Simulation summary

Within DFT (r2SCAN), Ba2Ag2SeSF2 in P4mm is found to have an Ag phonon band center of 66 cm^-1, a Ba phonon band center of 99 cm^-1, a Se phonon band center of 124 cm^-1, a S phonon band center of 185 cm^-1 and a F phonon band center of 228 cm^-1.

rhombohedral ordered BaSe0.5S0.5 in R-3m was studied in r2SCAN+rVV10, where its Ba phonon band center equals 88 cm^-1, its Se phonon band center equals 112 cm^-1 and its S phonon band center equals 172 cm^-1.